Relaxed structures from a DFT study of C on Si's site at the Si core of the basal 30° Shockley partial in SiC (P63mc)

They can include metastable forms and reference structures, such as a clean host or a free molecule. Learned potentials proposed many of the starting structures, and made any amorphous part.

The defect in the dipole's cell (C449Si447, charge +2), relaxed in r2SCAN:
896
Lattice="19.1785 -20.1684 -0.681 18.2296 20.1684 0.7312 0 0 12.3107" pbc="T T T"
C 20.722 -0.31 0.028
Si 11.871 0.264 0.049
Si 17.154 0.312 0.04
Si 20.824 -2.199 0.144
C 15.405 -0.33 0.093
C 27.568 0.596 0.075
C 17.264 -17.957 0.18
Si 20.833 -17.332 0.189
C 20.884 -15.442 0.245
C 20.902 -5.349 0.248
Si 19.108 -4.728 0.234
C 19.062 -2.832 0.166
C 24.467 -2.758 0.198
Si 15.497 -2.219 0.198
Si 26.252 -2.089 0.224
C 15.549 -15.433 0.278
Si 19.113 -14.808 0.255
C 19.139 -12.913 0.288
C 24.501 -12.926 0.313
Si 15.586 -12.285 0.323
Si 20.926 -12.289 0.29
C 15.592 -10.404 0.325
C 20.932 -10.396 0.303
Si 17.37 -9.77 0.302
Si 22.715 -9.762 0.324
C 17.364 -7.878 0.286
C 22.708 -7.857 0.32
Si 15.583 -7.26 0.301
Si 20.92 -7.243 0.287
C 15.566 -5.376 0.275
Si 13.784 -4.756 0.314
Si 24.489 -4.68 0.284
C 13.747 -2.863 0.278
Si 10.251 -2.319 0.338
C 13.804 -12.903 0.362
C 10.257 -10.396 0.428
C 26.288 -10.403 0.384
Si 12.037 -9.775 0.376
Si 28.071 -9.771 0.449
C 12.033 -7.895 0.358
Si 10.253 -7.286 0.419
Si 26.285 -7.216 0.393
C 10.25 -5.415 0.423
C 26.285 -5.298 0.363
C 28.067 -7.853 0.472
Si 8.479 -4.785 0.496
Si 29.892 -4.693 0.527
C 8.487 -2.908 0.535
C 31.667 -5.343 0.586
C 29.927 -2.782 0.575
Si 4.996 -2.222 0.648
Si 8.666 0.247 0.592
C 3.215 -2.844 0.661
Si 31.744 -2.188 0.668
C 5.069 -0.328 0.746
C 31.848 -0.29 0.804
Si 3.32 0.312 0.772
Si 35.411 0.323 0.82
Si 30.116 0.369 0.866
C 3.421 2.202 0.869
Si 7.049 2.786 0.936
Si 33.742 2.85 0.948
C 8.847 2.114 0.989
C 30.207 2.254 1.015
C 7.089 4.685 0.995
Si 5.303 5.337 0.962
Si 7.112 7.858 1.04
Si 28.489 2.965 1.13
Si 10.698 5.295 1.122
Si 32.021 5.382 1.064
C 10.69 7.212 1.123
C 28.484 4.812 1.156
Si 26.71 5.421 1.246
C 26.708 7.292 1.236
Si 12.473 7.852 1.205
Si 28.485 7.904 1.173
C 12.464 9.755 1.213
Si 24.925 10.4 1.23
C 24.928 12.278 1.224
Si 12.471 12.923 1.242
C 24.984 2.263 1.34
C 12.499 4.683 1.26
C 23.182 4.755 1.333
Si 16.077 5.35 1.331
Si 21.4 5.378 1.35
C 16.053 7.247 1.285
C 21.384 7.266 1.314
Si 17.827 7.878 1.307
Si 23.153 7.897 1.289
C 17.817 9.767 1.293
C 23.15 9.774 1.268
Si 14.247 10.39 1.26
Si 19.595 10.401 1.293
C 14.25 12.294 1.278
C 19.601 12.294 1.299
Si 17.825 12.916 1.305
Si 23.157 12.909 1.27
C 17.848 14.807 1.334
C 23.172 14.791 1.3
Si 16.078 15.439 1.33
Si 21.408 15.431 1.334
C 14.345 2.189 1.427
C 19.713 2.217 1.441
Si 12.526 2.785 1.356
Si 17.919 2.838 1.435
Si 23.213 2.876 1.389
C 17.868 4.726 1.364
C 16.122 17.336 1.385
Si 17.917 17.964 1.407
C 23.372 -0.293 1.545
Si 25.084 0.382 1.456
C 17.989 19.86 1.483
C 18.073 -0.321 1.587
Si 14.457 0.298 1.606
Si 19.818 0.324 1.551
C 19.925 -17.96 1.713
Si 18.165 -17.328 1.73
C 16.402 -2.846 1.737
C 21.746 -2.817 1.703
Si 18.157 -2.21 1.693
Si 23.513 -2.178 1.701
C 12.669 -0.352 1.698
C 18.212 -15.44 1.788
Si 16.447 -14.803 1.818
Si 21.792 -14.815 1.794
C 21.818 -12.915 1.827
Si 18.252 -12.288 1.833
Si 23.606 -12.295 1.849
C 18.26 -10.401 1.84
Si 20.039 -9.767 1.839
C 14.695 -7.882 1.848
C 20.033 -7.869 1.827
Si 18.249 -7.252 1.819
C 18.23 -5.363 1.785
C 23.591 -5.322 1.82
Si 16.444 -4.739 1.796
Si 21.787 -4.716 1.78
C 27.221 -2.72 1.823
Si 12.832 -2.235 1.81
C 16.469 -12.913 1.852
Si 12.924 -12.274 1.913
C 12.926 -10.401 1.907
C 23.61 -10.395 1.869
Si 14.703 -9.771 1.867
Si 25.394 -9.763 1.913
C 25.389 -7.846 1.92
Si 12.914 -7.266 1.885
Si 23.601 -7.228 1.861
C 12.896 -5.381 1.869
Si 11.114 -4.759 1.945
Si 27.196 -4.661 1.903
Si 9.364 -9.776 1.977
C 9.363 -7.902 1.964
Si 7.589 -7.276 2.023
Si 28.968 -7.228 2.027
C 7.597 -5.402 2.045
C 28.978 -5.314 2.039
C 11.07 -2.833 1.952
Si 5.837 -4.75 2.104
Si 32.58 -4.723 2.147
Si 7.664 -2.26 2.117
Si 29.054 -2.162 2.119
C 5.874 -2.857 2.162
C 32.624 -2.822 2.206
Si 2.344 -2.209 2.211
C 7.824 -0.368 2.195
Si 27.65 0.552 2.207
Si 34.428 -2.202 2.251
C 2.411 -0.314 2.288
C 34.509 -0.306 2.346
Si 0.659 0.319 2.307
Si 6.022 0.286 2.275
C 29.255 -0.284 2.39
Si 32.759 0.333 2.37
C 6.123 2.174 2.442
Si 4.342 2.819 2.426
C 32.845 2.22 2.481
Si 31.107 2.874 2.546
C 4.392 4.713 2.485
Si 9.781 2.726 2.62
C 9.792 4.645 2.625
C 31.125 4.753 2.608
Si 8.001 5.308 2.558
C 8.008 7.221 2.583
C 27.62 2.341 2.673
Si 29.372 5.415 2.687
C 29.373 7.286 2.704
Si 9.793 7.847 2.651
C 9.787 9.756 2.677
Si 11.57 10.39 2.743
Si 25.856 2.93 2.825
C 25.83 4.791 2.805
Si 13.396 5.328 2.801
C 13.376 7.231 2.76
C 24.044 7.281 2.827
Si 15.154 7.866 2.811
Si 20.492 7.888 2.85
Si 25.816 7.905 2.781
C 15.143 9.76 2.805
C 20.485 9.771 2.831
C 25.816 9.774 2.761
Si 16.924 10.395 2.829
Si 22.261 10.403 2.811
C 11.569 12.302 2.767
C 16.929 12.293 2.84
C 22.266 12.29 2.811
Si 15.151 12.915 2.826
Si 20.493 12.916 2.838
C 11.609 2.135 2.898
C 22.363 2.232 2.948
C 15.194 4.713 2.871
C 20.53 4.737 2.902
Si 18.744 5.363 2.896
Si 24.052 5.402 2.852
C 18.722 7.256 2.853
C 15.174 14.81 2.854
C 20.513 14.802 2.867
Si 18.746 15.436 2.882
C 18.787 17.331 2.937
C 26.112 -0.23 3.001
C 17.044 2.206 2.983
Si 15.241 2.824 2.955
Si 20.575 2.851 2.966
C 15.413 -0.334 3.138
C 20.728 -0.31 3.113
Si 17.157 0.311 3.098
Si 22.469 0.344 3.067
C 19.063 -2.831 3.246
Si 20.827 -2.2 3.223
C 17.264 -17.958 3.26
Si 20.834 -17.333 3.266
C 20.885 -15.443 3.322
Si 19.113 -14.809 3.333
C 15.566 -5.376 3.349
C 20.903 -5.349 3.326
Si 19.109 -4.728 3.312
C 13.748 -2.868 3.335
C 24.464 -2.78 3.27
Si 15.497 -2.223 3.263
Si 26.249 -2.127 3.284
Si 11.795 0.254 3.298
C 15.549 -15.435 3.357
C 13.804 -12.905 3.441
C 19.139 -12.913 3.366
C 24.499 -12.923 3.39
Si 15.586 -12.286 3.399
Si 20.926 -12.289 3.367
C 15.592 -10.404 3.4
C 20.932 -10.396 3.38
Si 17.37 -9.771 3.379
Si 22.715 -9.763 3.401
C 12.034 -7.896 3.435
C 17.364 -7.879 3.363
C 22.709 -7.857 3.396
Si 15.584 -7.261 3.378
Si 20.92 -7.243 3.364
C 26.287 -5.298 3.434
Si 13.785 -4.758 3.386
Si 24.485 -4.691 3.359
C 10.257 -10.396 3.508
C 26.288 -10.403 3.461
Si 12.037 -9.775 3.453
Si 28.071 -9.771 3.526
C 28.068 -7.854 3.549
Si 10.253 -7.288 3.487
Si 26.287 -7.218 3.467
C 10.248 -5.418 3.493
Si 8.476 -4.791 3.585
Si 29.896 -4.709 3.609
C 8.475 -2.918 3.646
Si 10.23 -2.317 3.599
C 31.671 -5.349 3.664
C 3.215 -2.844 3.733
C 29.937 -2.804 3.666
Si 4.997 -2.222 3.717
Si 31.752 -2.194 3.752
C 5.077 -0.327 3.79
Si 3.323 0.311 3.83
Si 8.594 0.261 3.841
C 31.858 -0.296 3.898
Si 35.414 0.321 3.902
Si 30.13 0.361 3.922
C 3.423 2.201 3.944
Si 7.035 2.802 4.021
Si 33.743 2.848 4.026
Si 5.299 5.342 4.04
C 8.812 2.138 4.085
C 30.214 2.239 4.087
C 7.081 4.695 4.074
Si 32.021 5.379 4.141
Si 7.111 7.858 4.117
C 10.22 -0.507 4.161
Si 28.498 2.927 4.185
C 28.479 4.786 4.241
Si 10.7 5.295 4.196
C 10.691 7.212 4.199
C 12.505 4.688 4.331
Si 26.709 5.418 4.322
C 26.709 7.289 4.314
Si 12.473 7.851 4.283
Si 28.485 7.904 4.253
C 12.465 9.754 4.291
C 23.15 9.776 4.346
Si 14.248 10.389 4.337
Si 24.926 10.401 4.307
C 24.929 12.28 4.301
Si 12.473 12.92 4.32
Si 23.157 12.91 4.346
C 25.011 2.273 4.4
Si 12.539 2.795 4.428
C 17.867 4.725 4.442
C 23.185 4.755 4.408
Si 16.076 5.349 4.409
Si 21.401 5.378 4.427
C 16.053 7.246 4.363
C 21.385 7.266 4.392
Si 17.827 7.877 4.384
Si 23.152 7.9 4.366
C 17.817 9.766 4.37
Si 19.595 10.401 4.371
C 14.252 12.292 4.355
C 19.601 12.293 4.377
Si 17.826 12.916 4.384
C 17.848 14.806 4.412
C 23.172 14.792 4.373
Si 16.078 15.438 4.408
Si 21.408 15.432 4.409
Si 25.139 0.403 4.499
C 14.362 2.191 4.499
C 19.711 2.215 4.519
Si 17.916 2.836 4.514
Si 23.221 2.877 4.46
C 16.123 17.335 4.466
Si 17.917 17.963 4.487
C 23.416 -0.289 4.624
Si 19.811 0.322 4.63
C 17.99 19.859 4.566
C 18.058 -0.319 4.666
Si 14.542 0.297 4.668
C 19.927 -17.961 4.792
Si 18.166 -17.33 4.81
C 16.392 -2.842 4.815
C 21.753 -2.815 4.78
Si 18.151 -2.209 4.771
Si 23.523 -2.183 4.775
C 12.852 -0.367 4.755
C 18.212 -15.441 4.866
Si 16.446 -14.804 4.897
Si 21.789 -14.811 4.872
C 16.468 -12.913 4.931
C 21.816 -12.913 4.904
Si 18.252 -12.289 4.91
Si 23.606 -12.295 4.927
C 18.259 -10.401 4.917
C 23.61 -10.395 4.947
Si 14.707 -9.778 4.945
Si 20.039 -9.767 4.916
C 14.706 -7.896 4.926
C 20.032 -7.869 4.904
Si 18.247 -7.252 4.897
Si 23.6 -7.232 4.938
C 12.93 -5.42 4.947
C 18.227 -5.362 4.862
C 23.59 -5.33 4.897
Si 16.439 -4.737 4.874
Si 21.789 -4.717 4.857
C 27.2 -2.73 4.904
Si 12.877 -2.262 4.884
Si 12.922 -12.277 4.991
C 12.926 -10.403 4.985
Si 25.394 -9.764 4.99
C 9.365 -7.895 5.042
C 25.39 -7.847 4.996
Si 12.931 -7.287 4.963
Si 11.155 -4.838 5.019
Si 27.189 -4.673 4.98
C 11.17 -3.009 5.022
Si 9.366 -9.773 5.055
Si 7.588 -7.278 5.103
Si 28.966 -7.232 5.106
C 7.589 -5.407 5.126
C 28.974 -5.319 5.119
Si 5.827 -4.756 5.183
Si 32.58 -4.726 5.226
C 5.841 -2.87 5.241
Si 7.602 -2.252 5.198
Si 29.026 -2.185 5.185
C 32.625 -2.825 5.289
Si 2.35 -2.209 5.289
Si 34.428 -2.203 5.332
C 7.613 -0.359 5.295
C 2.428 -0.313 5.366
C 29.175 -0.278 5.421
C 34.508 -0.307 5.429
Si 0.666 0.317 5.387
Si 5.926 0.302 5.366
Si 32.763 0.332 5.449
C 6.099 2.188 5.523
Si 4.332 2.831 5.506
C 32.843 2.218 5.561
Si 31.107 2.871 5.622
C 4.386 4.721 5.563
Si 8.003 5.309 5.635
Si 27.618 0.536 5.742
Si 9.8 2.739 5.687
C 9.797 4.652 5.702
C 31.122 4.747 5.686
C 8.008 7.222 5.661
Si 9.793 7.846 5.729
C 27.601 2.33 5.771
Si 29.369 5.407 5.764
C 13.375 7.229 5.839
C 29.371 7.279 5.782
C 9.787 9.756 5.755
C 25.817 9.775 5.839
Si 11.57 10.39 5.821
C 11.569 12.301 5.844
C 10.246 -0.516 5.901
Si 25.83 2.935 5.916
C 25.827 4.79 5.885
Si 13.394 5.325 5.882
Si 24.048 5.404 5.931
C 18.722 7.256 5.931
C 24.044 7.282 5.904
Si 15.153 7.865 5.889
Si 20.492 7.888 5.928
Si 25.816 7.906 5.858
C 15.143 9.76 5.883
C 20.486 9.772 5.909
Si 16.924 10.395 5.906
Si 22.261 10.405 5.889
C 16.929 12.292 5.918
C 22.267 12.292 5.889
Si 15.152 12.914 5.904
Si 20.494 12.917 5.916
C 15.174 14.809 5.933
C 20.515 14.803 5.945
C 11.64 2.153 5.958
C 22.371 2.231 6.021
Si 15.238 2.823 6.036
Si 20.579 2.85 6.041
C 15.192 4.713 5.952
C 20.532 4.736 5.978
Si 18.745 5.363 5.973
Si 18.747 15.437 5.961
C 18.79 17.332 6.017
Si 22.479 0.342 6.141
C 17.042 2.206 6.065
C 15.405 -0.33 6.249
C 20.736 -0.31 6.183
C 26.067 -0.265 6.16
Si 11.871 0.264 6.205
Si 17.155 0.312 6.196
C 17.261 -17.958 6.34
Si 20.833 -17.332 6.345
C 19.065 -2.831 6.32
Si 20.828 -2.2 6.298
C 15.546 -15.437 6.436
C 20.884 -15.442 6.4
Si 19.113 -14.808 6.411
C 19.14 -12.913 6.444
Si 20.926 -12.289 6.445
C 17.363 -7.879 6.442
Si 20.92 -7.244 6.441
C 15.566 -5.376 6.43
C 20.903 -5.35 6.402
Si 19.109 -4.728 6.389
Si 24.478 -4.701 6.438
C 13.748 -2.863 6.434
C 24.454 -2.792 6.353
Si 15.497 -2.219 6.353
Si 26.235 -2.17 6.385
C 13.802 -12.909 6.519
C 24.501 -12.926 6.468
Si 15.585 -12.287 6.479
C 15.591 -10.405 6.48
C 20.932 -10.396 6.458
C 26.288 -10.403 6.539
Si 12.036 -9.777 6.532
Si 17.369 -9.771 6.458
Si 22.714 -9.763 6.479
C 12.033 -7.897 6.513
C 22.709 -7.859 6.474
Si 15.583 -7.261 6.456
Si 26.286 -7.221 6.546
C 26.283 -5.303 6.514
Si 13.784 -4.756 6.469
Si 10.251 -2.319 6.494
C 10.257 -10.401 6.585
Si 28.071 -9.772 6.604
C 28.068 -7.854 6.629
Si 10.253 -7.286 6.574
C 10.25 -5.416 6.578
C 31.666 -5.345 6.743
Si 8.479 -4.785 6.651
Si 29.89 -4.707 6.688
C 8.487 -2.908 6.691
C 29.922 -2.794 6.74
Si 8.666 0.247 6.747
C 3.215 -2.845 6.817
Si 4.996 -2.222 6.803
Si 31.741 -2.198 6.829
C 5.069 -0.328 6.901
Si 3.32 0.312 6.928
C 31.835 -0.298 6.969
Si 35.406 0.321 6.984
Si 30.123 0.376 7.02
C 3.421 2.202 7.025
C 8.847 2.114 7.144
Si 7.049 2.786 7.092
Si 33.738 2.846 7.108
C 7.089 4.685 7.15
Si 5.303 5.337 7.117
C 30.204 2.243 7.168
Si 32.017 5.376 7.221
Si 7.112 7.858 7.195
Si 28.496 2.939 7.302
C 28.472 4.786 7.323
Si 10.698 5.295 7.277
C 10.69 7.212 7.278
Si 28.484 7.898 7.332
C 12.499 4.683 7.415
Si 26.702 5.419 7.405
C 16.053 7.247 7.441
C 26.706 7.288 7.392
Si 12.473 7.852 7.361
Si 23.151 7.9 7.445
C 12.464 9.755 7.369
C 17.817 9.767 7.448
C 23.149 9.775 7.424
Si 14.248 10.389 7.415
Si 19.595 10.401 7.449
Si 24.925 10.399 7.386
C 14.25 12.293 7.433
C 24.928 12.278 7.38
Si 12.471 12.921 7.398
Si 23.157 12.909 7.426
C 25.001 2.266 7.489
Si 12.526 2.785 7.512
Si 23.213 2.877 7.542
C 17.869 4.726 7.52
C 23.183 4.756 7.487
Si 16.078 5.35 7.487
Si 21.4 5.378 7.506
C 21.384 7.266 7.469
Si 17.827 7.878 7.462
C 19.601 12.294 7.454
Si 17.825 12.916 7.461
C 17.847 14.806 7.49
C 23.172 14.791 7.455
Si 16.077 15.438 7.487
Si 21.408 15.431 7.49
C 16.12 17.336 7.547
Si 25.096 0.393 7.64
C 14.345 2.189 7.582
C 19.716 2.216 7.595
Si 17.92 2.838 7.59
Si 17.916 17.963 7.566
C 17.985 19.859 7.645
C 18.077 -0.321 7.741
C 23.389 -0.295 7.711
Si 19.824 0.323 7.706
Si 18.159 -2.21 7.848
Si 14.457 0.298 7.761
C 19.925 -17.959 7.869
Si 18.165 -17.327 7.886
C 18.212 -15.439 7.943
Si 21.792 -14.815 7.949
C 18.231 -5.363 7.94
Si 21.786 -4.718 7.936
C 16.403 -2.845 7.892
C 21.745 -2.818 7.859
Si 23.512 -2.188 7.859
C 12.668 -0.352 7.853
Si 16.447 -14.803 7.974
C 16.469 -12.913 8.007
C 21.818 -12.915 7.982
Si 18.253 -12.288 7.988
Si 23.606 -12.295 8.005
C 18.26 -10.401 7.995
C 23.61 -10.395 8.024
Si 14.701 -9.773 8.022
Si 20.04 -9.767 7.994
C 14.694 -7.884 8.004
C 20.034 -7.869 7.982
Si 12.913 -7.267 8.04
Si 18.249 -7.252 7.974
Si 23.599 -7.234 8.018
C 12.896 -5.381 8.024
C 23.587 -5.332 7.978
Si 16.445 -4.739 7.951
C 27.189 -2.741 7.989
Si 12.832 -2.235 7.965
Si 12.919 -12.282 8.069
C 12.923 -10.406 8.062
Si 9.364 -9.777 8.132
Si 25.394 -9.764 8.069
C 9.362 -7.903 8.118
C 25.389 -7.848 8.075
Si 11.115 -4.759 8.1
Si 27.184 -4.679 8.064
C 11.07 -2.833 8.107
Si 7.589 -7.276 8.178
Si 28.966 -7.229 8.186
C 7.597 -5.402 8.201
C 28.972 -5.313 8.2
Si 5.837 -4.75 8.259
Si 32.575 -4.721 8.306
C 5.874 -2.857 8.317
Si 7.665 -2.259 8.272
Si 29.011 -2.184 8.27
C 32.611 -2.818 8.371
Si 2.344 -2.209 8.366
Si 34.419 -2.203 8.412
C 7.825 -0.368 8.35
C 2.411 -0.314 8.444
Si 6.023 0.287 8.43
C 29.138 -0.273 8.494
C 34.483 -0.305 8.512
Si 0.659 0.319 8.464
Si 32.727 0.334 8.543
C 6.123 2.174 8.598
C 32.832 2.217 8.643
Si 4.343 2.819 8.581
C 4.393 4.713 8.64
Si 31.095 2.869 8.717
Si 8.001 5.308 8.713
C 8.008 7.222 8.739
Si 9.781 2.726 8.775
C 9.792 4.645 8.78
C 31.117 4.744 8.767
Si 9.793 7.847 8.807
C 9.787 9.756 8.833
Si 27.598 0.534 8.893
C 27.589 2.324 8.865
Si 29.359 5.39 8.86
C 13.376 7.231 8.916
C 29.367 7.268 8.864
Si 25.815 7.903 8.938
C 25.815 9.772 8.917
Si 11.569 10.39 8.899
C 11.568 12.303 8.923
Si 25.822 2.936 9.007
C 15.194 4.713 9.026
C 25.824 4.79 8.965
Si 13.396 5.328 8.956
Si 24.046 5.404 9.011
C 18.722 7.256 9.009
C 24.043 7.281 8.982
Si 15.154 7.867 8.967
Si 20.492 7.888 9.006
C 15.143 9.761 8.961
C 20.485 9.771 8.987
Si 16.924 10.396 8.984
Si 22.261 10.403 8.968
C 16.928 12.294 8.996
C 22.266 12.29 8.967
Si 15.149 12.916 8.982
Si 20.493 12.916 8.994
C 15.17 14.812 9.011
C 20.513 14.802 9.023
Si 18.746 15.436 9.038
C 11.609 2.135 9.054
C 17.044 2.206 9.138
C 22.367 2.231 9.102
Si 15.241 2.824 9.11
Si 20.577 2.85 9.12
C 20.531 4.736 9.057
Si 18.745 5.363 9.051
C 18.788 17.331 9.094
C 26.045 -0.27 9.232
Si 22.475 0.342 9.235
C 15.413 -0.334 9.292
C 20.731 -0.309 9.268
Si 17.158 0.311 9.252
C 17.262 -17.956 9.414
Si 20.835 -17.333 9.42
C 19.063 -2.831 9.401
C 24.447 -2.792 9.431
Si 15.497 -2.223 9.418
Si 20.826 -2.199 9.38
C 15.548 -15.434 9.511
C 20.885 -15.442 9.477
Si 19.114 -14.808 9.487
C 19.14 -12.913 9.521
C 24.499 -12.923 9.546
Si 20.926 -12.289 9.522
C 20.933 -10.396 9.536
Si 17.37 -9.771 9.534
C 17.364 -7.878 9.518
Si 15.583 -7.261 9.533
Si 20.92 -7.243 9.521
C 15.567 -5.376 9.504
C 20.903 -5.349 9.482
Si 13.785 -4.758 9.541
Si 19.109 -4.728 9.468
Si 24.476 -4.699 9.517
C 13.748 -2.868 9.49
Si 26.224 -2.165 9.469
Si 11.795 0.254 9.453
C 13.804 -12.906 9.595
Si 15.586 -12.286 9.554
C 15.592 -10.404 9.555
C 26.288 -10.403 9.617
Si 12.036 -9.776 9.608
Si 22.715 -9.763 9.558
C 12.033 -7.896 9.59
C 22.709 -7.857 9.554
Si 10.253 -7.288 9.642
Si 26.285 -7.22 9.626
C 10.249 -5.418 9.648
C 26.281 -5.303 9.596
C 10.256 -10.397 9.661
Si 28.071 -9.772 9.682
C 28.067 -7.854 9.706
Si 8.476 -4.791 9.74
C 31.659 -5.337 9.822
Si 29.881 -4.688 9.776
C 8.475 -2.918 9.801
C 29.899 -2.76 9.837
Si 10.23 -2.317 9.754
C 3.216 -2.844 9.888
Si 4.998 -2.222 9.872
Si 31.721 -2.189 9.916
C 5.078 -0.327 9.945
Si 3.325 0.312 9.985
Si 8.594 0.261 9.996
C 31.773 -0.289 10.073
Si 35.409 0.323 10.057
C 3.424 2.202 10.099
Si 30.025 0.394 10.188
C 8.812 2.138 10.241
Si 7.035 2.802 10.177
Si 33.74 2.85 10.184
C 7.081 4.695 10.229
Si 5.299 5.342 10.196
C 10.22 -0.507 10.316
C 30.187 2.252 10.257
Si 32.02 5.379 10.298
Si 7.111 7.858 10.273
Si 28.453 2.88 10.444
C 28.46 4.754 10.423
Si 10.7 5.295 10.352
C 10.691 7.212 10.355
Si 12.473 7.851 10.438
Si 28.482 7.903 10.408
C 12.464 9.755 10.447
C 12.505 4.688 10.486
Si 26.702 5.41 10.49
C 16.052 7.246 10.518
C 21.385 7.266 10.548
C 26.707 7.284 10.471
Si 17.826 7.878 10.54
Si 23.153 7.897 10.524
C 17.817 9.767 10.526
C 23.15 9.774 10.502
Si 14.246 10.391 10.493
Si 19.595 10.401 10.527
Si 24.925 10.4 10.463
C 14.248 12.297 10.511
C 19.601 12.293 10.532
C 24.929 12.279 10.456
Si 12.467 12.926 10.476
Si 17.825 12.916 10.539
Si 23.157 12.91 10.501
C 23.172 14.792 10.528
C 24.999 2.266 10.567
Si 12.539 2.795 10.583
Si 23.218 2.874 10.622
C 17.867 4.725 10.598
C 23.184 4.754 10.566
Si 16.076 5.349 10.565
Si 21.401 5.378 10.585
C 17.848 14.806 10.568
Si 16.078 15.438 10.564
Si 21.408 15.432 10.565
C 16.122 17.335 10.62
Si 17.917 17.964 10.641
Si 25.142 0.393 10.742
C 14.362 2.191 10.654
C 19.711 2.216 10.673
Si 17.916 2.836 10.668
C 17.987 19.86 10.719
C 18.055 -0.32 10.82
C 23.406 -0.285 10.794
Si 14.542 0.297 10.823
Si 19.808 0.322 10.784
C 19.928 -17.96 10.945
C 21.748 -2.815 10.938
Si 18.15 -2.209 10.926
Si 23.516 -2.174 10.938
C 12.852 -0.367 10.91
Si 18.167 -17.328 10.962
C 18.213 -15.439 11.02
Si 21.789 -14.811 11.028
C 18.227 -5.362 11.017
Si 16.439 -4.737 11.029
Si 21.788 -4.715 11.015
C 16.391 -2.842 10.97
Si 12.877 -2.262 11.039
Si 16.448 -14.802 11.051
C 16.469 -12.911 11.085
C 21.816 -12.913 11.06
Si 12.923 -12.274 11.144
Si 18.253 -12.288 11.065
Si 23.606 -12.295 11.083
C 12.927 -10.4 11.139
C 18.259 -10.4 11.073
C 23.61 -10.395 11.103
Si 14.707 -9.777 11.1
Si 20.039 -9.767 11.072
Si 25.394 -9.763 11.147
C 14.706 -7.895 11.081
C 20.032 -7.869 11.06
Si 12.931 -7.287 11.117
Si 18.247 -7.252 11.052
Si 23.6 -7.229 11.098
C 12.93 -5.42 11.101
C 23.59 -5.325 11.06
Si 27.185 -4.666 11.145
C 27.181 -2.732 11.064
Si 9.365 -9.772 11.21
C 9.365 -7.894 11.197
C 25.389 -7.847 11.155
Si 11.155 -4.838 11.174
C 11.17 -3.009 11.177
Si 7.588 -7.278 11.257
Si 28.965 -7.227 11.262
C 7.589 -5.407 11.281
C 28.969 -5.314 11.277
Si 5.828 -4.756 11.338
Si 32.579 -4.721 11.381
C 5.842 -2.87 11.396
C 32.621 -2.82 11.438
Si 7.602 -2.252 11.354
Si 2.351 -2.209 11.443
Si 28.969 -2.108 11.385
Si 34.424 -2.201 11.482
C 7.614 -0.358 11.45
C 2.43 -0.313 11.519
Si 0.668 0.318 11.539
Si 5.927 0.302 11.521
C 34.499 -0.304 11.574
Si 32.749 0.339 11.607
C 28.952 -0.164 11.724
C 6.099 2.188 11.678
C 32.839 2.224 11.713
Si 4.332 2.831 11.661
C 4.386 4.721 11.718
Si 9.8 2.739 11.843
Si 31.101 2.877 11.792
C 31.123 4.755 11.84
Si 8.003 5.309 11.79
C 8.008 7.222 11.817
C 9.797 4.652 11.857
Si 29.37 5.416 11.922
C 29.373 7.286 11.932
Si 9.793 7.846 11.885
C 9.787 9.756 11.911
C 27.574 2.172 12.004
C 25.835 4.768 12.046
Si 13.394 5.325 12.037
C 13.375 7.229 11.994
Si 15.153 7.866 12.044
Si 25.816 7.905 12.015
C 15.142 9.761 12.038
C 25.816 9.775 11.994
Si 11.569 10.391 11.976
Si 22.261 10.404 12.045
C 11.567 12.304 12
C 22.267 12.291 12.045
C 10.246 -0.516 12.056
C 11.64 2.153 12.113
Si 25.845 2.895 12.088
C 15.192 4.713 12.107
C 20.53 4.737 12.134
Si 18.744 5.363 12.128
Si 24.054 5.393 12.089
C 18.722 7.256 12.086
C 24.047 7.275 12.06
Si 20.492 7.888 12.083
C 20.486 9.772 12.064
Si 16.924 10.395 12.062
C 16.928 12.293 12.073
Si 15.15 12.916 12.059
Si 20.494 12.916 12.071
C 15.172 14.811 12.087
C 20.515 14.803 12.1
Si 18.748 15.437 12.115
C 17.042 2.206 12.22
C 22.363 2.232 12.179
Si 15.238 2.823 12.191
Si 20.576 2.851 12.197
C 18.792 17.332 12.17
C 26.158 -0.161 12.27
Si 22.463 0.342 12.296
